Calculated properties

formula & space group & system & theory & remark & isotropic ⁶⁹Ga hyperfine coupling a [MHz] & axial ⁶⁹Ga hyperfine coupling b (A∥ = a + 2b) [MHz] \\
\hline
InGaZnO4 & P2/m & vacancy of In next to interstitial H, Ga and Zn ordered in rows, charge -1, spin 1/2, on the In site with 6 O at a mean 2.19 Å, about Cs symmetry, nucleus: Ga with 5 O at 1.87 to 2.17 Å, 4.8 Å from the atom with the most spin, mean of 2 alike & DD-PBE0 on HSE06 geometries & the isotropic part lacks core polarization & -3.02 & 0.21 \\